According to PBEsol on HSE06 geometries, the point defect Ni_Hf in baddeleyite-type hafnium oxide (spin-1/2 center with charge +1 and roughly C1 symmetry) (remark: a lower, rearranged state exists; the ground state is unsure) has a spin population summed over all Hf atoms of -0.03 electrons, a spin population summed over all Ni atoms of 0.01 electrons and a spin population summed over all O atoms of 1.02 electrons.